the gas-phase reaction Be(NEt2)2 → BeH(NEt2) + EtN=CHMe was studied in ωB97M(2)//PBE0-D3(BJ) (remark: not checked against measurements), where its molar enthalpy of reaction, Δ_rH_m, at 298 K equals 168.0 kJ mol⁻¹.
the gas-phase reaction ZrCp2(OiPr)2 → ZrCp2(OH)(OiPr) + propene was studied in ωB97M-V//PBE0-D3(BJ) (remark: not checked against measurements), where its molar enthalpy of reaction, Δ_rH_m, at 298 K equals 73.7 kJ mol⁻¹, its Gibbs free energy of reaction at 298 K and 1 bar equals 16 kJ mol⁻¹, its Gibbs free energy of reaction at 500 K and 1 bar equals -25 kJ mol⁻¹ and its Gibbs free energy of reaction at 700 K and 1 bar equals -68 kJ mol⁻¹.
the gas-phase reaction SiH3(NSi2H6) + HF → SiH2F(NSi2H6) + H2 (NSi2H6: disilylamido) was studied in PBE0-D3(BJ), where its molar enthalpy of reaction, Δ_rH_m, at 298 K equals -126.9 kJ mol⁻¹ and its entropy of reaction at 298 K and 1 bar equals -14 J/(mol K).
the gas-phase conversion of SiH2Cl2 to SiH2ClNHC(CH3)3 via protonolysis by (CH3)3CNH2 with release of HCl was studied in ωB97M-V//ωB97X-D3(BJ), where its H(products) − H(reactants) at 298 K equals 21.6 kJ mol⁻¹, its ΔGr at 1 bar and 100 °C equals 31.2 kJ mol⁻¹, its ΔGr at 1 bar and 200 °C equals 34.1 kJ mol⁻¹, its ΔGr at 1 bar and 300 °C equals 37.0 kJ mol⁻¹ and its ΔGr at 1 bar and 400 °C equals 39.9 kJ mol⁻¹.
the homogeneous gas reaction in which WBr5 and BH3 swap ligands to yield WHBr4 and BH2Br was studied in CCSD(T)//ωB97X-D3(BJ) (remark: not checked against measurements; strong spin-orbit coupling is left out), where its H(products) − H(reactants) at 298 K equals -10.2 kJ mol⁻¹.
the gas-phase abstraction reaction of AlH(CH3)2 with NH2 to give Al(CH3)2 and NH3 was studied in r2SCAN-D4//ωB97X-D3(BJ), where its H(products) − H(reactants) at 298 K equals -89.1 kJ mol⁻¹.
Within PBE0-D3(BJ)//ωB97X-D3(BJ), the gas-phase reaction Hf(N(CH3)2)4 + SiH(NH2)3 → HfH(N(CH3)2)3 + Si(NH2)3(N(CH3)2) (second reactant: a molecular model of a hydride on nitride; surface modeled: silicon nitride) (remark: not checked against measurements) is found to have a H(products) − H(reactants) at 298 K of 25.3 kJ mol⁻¹.
Within r2SCAN-D4//ωB97X-D3(BJ), the gas-phase abstraction CuCl + SiCl3 → Cu + SiCl4 (remark: the same calculation in ωB97M-V missed its lab check on transition metals' reaction enthalpies) is found to have a H(products) − H(reactants) at 298 K of -79.6 kJ mol⁻¹.
the gas-phase reaction WOCl4 + H2 → W(O)HCl3 + HCl was studied in r2SCAN-D4//PBE0-D3(BJ) (remark: not checked against measurements), where its molar enthalpy of reaction, Δ_rH_m, at 298 K equals 77.4 kJ mol⁻¹.
the gas-phase reaction ZrCp(NMe2)3 + NH3 → Zr(NH2)(NMe2)3 + CpH was studied in ωB97M(2)//PBE0-D3(BJ) (remark: not checked against measurements), where its molar enthalpy of reaction, Δ_rH_m, at 298 K equals 103.0 kJ mol⁻¹.
the gas-phase reaction Al(CH3)Cl2 → AlCl + CH3Cl was studied in r2SCAN+rVV10//PBE0-D3(BJ) (remark: not checked against measurements), where its 298 K enthalpy of reaction equals 315.2 kJ mol⁻¹.
the gas-phase reaction BH2(NCO) → BH + HNCO was studied in ωB97M(2)//PBE0-D3(BJ) (remark: not checked against measurements), where its molar enthalpy of reaction, Δ_rH_m, at 298 K equals 463.0 kJ mol⁻¹.
Within PBE0-D3(BJ), the gas-phase reaction ZnMe(vinyl) → ZnHMe + C2H2 (remark: not checked against measurements) is found to have a molar enthalpy of reaction, Δ_rH_m, at 298 K of 180.0 kJ mol⁻¹ and an entropy of reaction at 298 K and 1 bar of 119 J/(mol K).
Within CCSD(T)//PBE0-D3(BJ), the gas-phase reaction Rh(acac)(cod) + NH3 → Rh(NH2)(cod) + Hacac (acac: acetylacetonato, cod: 1,5-cyclooctadiene) (remark: not checked against measurements) is found to have a molar enthalpy of reaction, Δ_rH_m, at 298 K of 184.2 kJ mol⁻¹.
Within PW6B95-D3(BJ)//ωB97X-D3(BJ), the gas-phase reaction Ru(chd)(CO)2 + B(OH)(OSiH3)2 → RuH(OB(OSiH3)2)(chd)(CO)2 (second reactant: a molecular model of boron's hydroxyl; surface modeled: silica; chd: 1,3-cyclohexadiene) (remark: not checked against measurements; a species has a lower, rearranged form; the path may end in a higher isomer of the product) is found to have a H(products) − H(reactants) at 298 K of -22.9 kJ mol⁻¹.
the gas-phase protolysis WH2Cp2 + HI → WHCp2I + H2 was studied in ωB97M-V//ωB97X-D3(BJ) (remark: this method missed its lab check on transition metals' reaction enthalpies), where its H(products) − H(reactants) at 298 K equals -73.6 kJ mol⁻¹, its ΔGr at 1 bar and 100 °C equals -63.6 kJ mol⁻¹, its ΔGr at 1 bar and 200 °C equals -60.9 kJ mol⁻¹, its ΔGr at 1 bar and 300 °C equals -58.3 kJ mol⁻¹ and its ΔGr at 1 bar and 400 °C equals -55.8 kJ mol⁻¹.
the gas-phase reaction MoOBr4 + H2 → Mo(O)HBr3 + HBr was studied in ωB97M-V//PBE0-D3(BJ) (remark: not checked against measurements), where its molar enthalpy of reaction, Δ_rH_m, at 298 K equals 24.5 kJ mol⁻¹, its Gibbs free energy of reaction at 298 K and 1 bar equals 12 kJ mol⁻¹, its Gibbs free energy of reaction at 500 K and 1 bar equals 4 kJ mol⁻¹ and its Gibbs free energy of reaction at 700 K and 1 bar equals -3 kJ mol⁻¹.
Within CCSD(T)//ωB97X-D3(BJ), the gas-phase conversion of WO2Cl2 to WO2(CH3O)Cl via protonolysis by CH3OH with release of HCl (remark: the same calculation in ωB97M-V missed its lab check on transition metals' reaction enthalpies) is found to have a H(products) − H(reactants) at 298 K of -2.8 kJ mol⁻¹.
Within ωB97M-V//PBE0-D3(BJ), the gas-phase reaction SiH3(vinyl) → SiH4 + C2H2 (remark: not checked against measurements) is found to have a molar enthalpy of reaction, Δ_rH_m, at 298 K of 173.8 kJ mol⁻¹, a Gibbs free energy of reaction at 298 K and 1 bar of 139 kJ mol⁻¹, a Gibbs free energy of reaction at 500 K and 1 bar of 114 kJ mol⁻¹ and a Gibbs free energy of reaction at 700 K and 1 bar of 89 kJ mol⁻¹.
Within ωB97M-V//PBE0-D3(BJ), the gas-phase reaction InEt3 + H2O → InEt2(OH) + C2H6 (remark: not checked against measurements) is found to have a molar enthalpy of reaction, Δ_rH_m, at 298 K of -77.9 kJ mol⁻¹, a Gibbs free energy of reaction at 298 K and 1 bar of -78 kJ mol⁻¹, a Gibbs free energy of reaction at 500 K and 1 bar of -80 kJ mol⁻¹ and a Gibbs free energy of reaction at 700 K and 1 bar of -82 kJ mol⁻¹.
the gas-phase addition WOCl4 + HCl → W(OH)Cl5 was studied in r2SCAN-D4//ωB97X-D3(BJ) (remark: not checked against measurements), where its H(products) − H(reactants) at 298 K equals 17.2 kJ mol⁻¹.
the gas-phase oxidative addition CuCp + NH3 → CuH(NH2)Cp was studied in PBE0-D3(BJ)//ωB97X-D3(BJ) (remark: the same calculation in ωB97M-V missed its lab check on transition metals' reaction enthalpies; a species has a lower, rearranged form; a species is a high-lying triplet, not what would really form), where its H(products) − H(reactants) at 298 K equals 144.6 kJ mol⁻¹.
the gas-phase reaction SnH3(NiPr2) → SnH2 + HNiPr2 was studied in ωB97M(2)//PBE0-D3(BJ) (remark: not checked against measurements), where its molar enthalpy of reaction, Δ_rH_m, at 298 K equals 62.4 kJ mol⁻¹.
the gas-phase conversion of RhH(CO)4 to RhCl(CO)4 via protonolysis by HCl with release of H2 was studied in PW6B95-D3(BJ)//ωB97X-D3(BJ) (remark: the same calculation in ωB97M-V missed its lab check on transition metals' reaction enthalpies), where its H(products) − H(reactants) at 298 K equals 1.6 kJ mol⁻¹.